crystal; space group; functional; result
orthorhombic indium niobium sulfide InNb2S4; Imm2, No. 44; r2SCAN+rVV10; formation energy -1.15 eV per atom
monoclinic scandium titanium nitride Sc5TiN4; C2/m, No. 12; r²SCAN; volume 13.5 Å³ per atom